Simulation summary

crystal & space group & functional & result \\
\hline
GaFeLa & #12 & DFT-r2SCAN & local magnetic moment on La -0.13 Bohr magnetons; local magnetic moment on Fe 2.30 Bohr magnetons; local magnetic moment on Ga -0.05 Bohr magnetons \\
GaPtNb & #194 & DFT-r2SCAN & calculated bandgap 0.00 eV \\